Calculations on holes in CaZrGe2O7 (C2) with HSE06 with spin–orbit coupling yield a Seebeck coefficient (1e+18 cm⁻³ doping, 600 K) of 777 uV/K, a Seebeck coefficient (1e+19 cm⁻³ doping, 600 K) of 578 uV/K, a Seebeck coefficient (1e+20 cm⁻³ doping, 600 K) of 381 uV/K and a Seebeck coefficient (1e+21 cm⁻³ doping, 600 K) of 191 uV/K.

Calculations on holes in the valence band of LaB2C2 (P4/mbm) with r²SCAN with spin–orbit coupling (remark: The undoped crystal's own electrons and holes change the coefficient by 10 μV/K or more up to 10²¹ per cm³ at 300 K, up to 10²¹ at 600 K and up to 10²¹ at 900 K, and the second set's often at heavier doping and lower temperature too. Those values, of which some even have their sign reversed, hang on the overlap, and on giving electrons and holes the same relaxation time. r2SCAN can close a real gap) yield a Seebeck coefficient (1e+18 cm⁻³ doping, 300 K) of -4 uV/K, a Seebeck coefficient (1e+19 cm⁻³ doping, 300 K) of -4 uV/K, a Seebeck coefficient (1e+20 cm⁻³ doping, 300 K) of -4 uV/K and a Seebeck coefficient (1e+21 cm⁻³ doping, 300 K) of -4 uV/K.

With DFT (r2SCAN), we obtain for NaH2PO4·H2O (Pna21) a Raman shift Δν̃ of the most intense peak of 3563 cm-1, an area percentage of the strongest Raman peak of 16, a scattering efficiency of the strongest Raman line of 34 ×10⁻⁹ per cm per sr, a total Raman efficiency S_tot of 210 ×10⁻⁹ per cm per sr and an average electronic permittivity εel of 2.20.

With r²SCAN with spin–orbit coupling, we obtain for free carriers (electrons) in Ag3PSe4 (Pmn21) (remark: The undoped crystal's own electrons and holes change the coefficient by 10 μV/K or more up to 10¹⁸ per cm³ at 900 K, and the second set's often at heavier doping and lower temperature too. Those values hang on the gap, and on giving electrons and holes the same relaxation time. r2SCAN usually makes a gap too narrow. HSE06 gives these bands a gap of 1.40 eV) a Seebeck coefficient (1e+18 cm⁻³ doping, 300 K) of -280 uV/K, a Seebeck coefficient (1e+19 cm⁻³ doping, 300 K) of -112 uV/K and a Seebeck coefficient (1e+20 cm⁻³ doping, 300 K) of -34 uV/K.

Calculations on BaPb2IF5 (P4/nmm) with DFT (r2SCAN) yield an average Ba vibrational frequency ωav of 91 cm-1, an average Pb vibrational frequency ωav of 82 cm-1, an average I vibrational frequency ωav of 60 cm-1 and an average F vibrational frequency ωav of 225 cm-1.

With r²SCAN+rVV10, we obtain for Ba2SrCaSb2O (Immm) an rms vibrational amplitude of Ba in the a direction at 298 K of 0.104 angstrom, a root-mean-square displacement of barium atoms along b at 298 K of 0.102 angstrom, an rms displacement of Ba along c at 298 K of 0.114 angstrom, an rms vibrational amplitude of Sr in the a direction at 298 K of 0.095 angstrom, a root-mean-square displacement of strontium atoms along b at 298 K of 0.084 angstrom and an rms displacement of Sr along c at 298 K of 0.100 angstrom.

Calculations on BaSmCuS3 (Cmcm) with r²SCAN with spin–orbit coupling yield an intrinsic charge-carrier density (ni, 900 K) of 2.5e+16 per cm³.

Calculations on FeSbO2F2 (C2/c) (calculated at 600 K) with r²SCAN+U yield a third-order anharmonic force in classically sampled thermal configurations as a percent of the harmonic force of 23, a four-phonon scattering as a percentage of all scattering of heat-carrying phonons of 11 and a percentage of κ_lat carried by phonon coherences of 17.

Calculations on BaSrCu2O4 (Amm2) (calculated at 600 K) with DFT (r2SCAN) yield a median free path of the heat carriers of 7.0 nm, a median phonon group velocity (heat-carrying modes) of 2.6 km/s and a median τ of heat-carrying phonons of 2.8 ps.

Calculations on Ca122 (CaFe2As2) (I4/mmm) with DFT (r2SCAN) (remark: In frozen waves, with the same functional and other k-points, the mode nearest to the one at 239 cm⁻¹ lies at 228, so that frequency is doubtful; In frozen waves, with the same functional and other k-points, the mode nearest to the one at 266 cm⁻¹ lies at 254, so that frequency is doubtful) yield a percent change in lattice parameter a per 1% change in volume of 0.24 and a percent expansion of the c axis for 1% volume expansion of 0.52.

Calculations on holes in CuGeON (Pmc21) with HSE06 with spin–orbit coupling yield a maximum power factor divided by relaxation time at 300 K of 8.1 ×10¹⁰ W/(m K² s), a maximum power factor divided by relaxation time at 600 K of 17 ×10¹⁰ W/(m K² s) and a maximum power factor divided by relaxation time at 900 K of 25 ×10¹⁰ W/(m K² s).

With DFT (r2SCAN), we obtain for LuYO3 (P63/mmc) a calculated band-gap energy of 3.66 eV.